formula & space group & system & method & remark & result \\
\hline
Ta$_{3}$CN$_{2}$ & Cm & - & SOGGA11 & - & mean density of states in a window of roughly ±0.2 eV centred on E$_{F}$ 0.466 states/eV per atom \\
LiSiNO & Pmmn & at the lattice parameters of LiTiNO & PBEsol & without LO-TO splitting & top zone-centre optical mode 734 cm-1 \\
Ag$_{2}$ZnSiTe$_{4}$ & I$\bar{4}$2m & - & PET-OMat-S (machine-learned potential) & - & elastic stiffness constant C$_{44}$ 21.64 GPa; maximum zone-centre phonon frequency ω$_{max}$ of the modelled cell 325.7 cm-1; Poisson's ratio from the Hill-averaged bulk and shear moduli 0.326; polycrystalline longitudinal sound velocity 3.318 km/s; shear sound speed (polycrystalline) 1.688 km/s; Debye temperature (elastic) 179.5 K \\
Be$_{4}$SO$_{3}$ & Amm2 & +2% (001) biaxial strain, out-of-plane dimension fixed & PBEsol & - & total energy per atom referenced to zero strain 7.939 meV/atom; average of the two in-plane principal stresses (tension taken as positive) 6.913 GPa \\
Ba2GeO4 & I4/mmm & - & r2SCAN & - & V/N 14.9 Å³ per atom \\
Ag$_{4}$Ni & C2/m & - & EAM (force field) & - & V/N 16.1 Å³ per atom \\
Al$_{4}$SbN$_{3}$ & P2$_{1}$ & - & r2SCAN & - & V/N 14.3 Å³ per atom \\
BaFe$_{2}$C$_{2}$ & I4/mmm & - & PBEsol & - & mean density of states in a window of roughly ±0.2 eV centred on E$_{F}$ 0.659 states/eV per atom; arithmetic mean of the Voigt and Reuss shear moduli 70.37 GPa; aggregate Young's modulus Y (VRH) 179.0 GPa; elastic stiffness constant C$_{11}$ 292.8 GPa; elastic stiffness constant C$_{12}$ 102.2 GPa; elastic stiffness constant C$_{13}$ 64.24 GPa \\
RbLiWO4 & I-4 & -1.2% uniaxial strain along [001] & HSE06 & - & calculated minimum direct band gap 6.406 eV \\
NaMgLaAg & F-43m & - & PET-MAD-S 1.6 (machine-learned potential) & - & V/N 26.5 Å³ per atom \\
VIrGa & P-62m & - & HSE06 & - & mean density of states in a window of roughly ±0.2 eV centred on E$_{F}$ 0.314 states/eV per atom \\
rhombohedral graphite (C) & - & strained +3.38% in shear between [1$\bar{1}$00] and [11$\bar{2}$0] & BEEF-vdW & - & lowest optical-branch frequency at the BZ center (negative for an imaginary mode) 859.1 cm-1 \\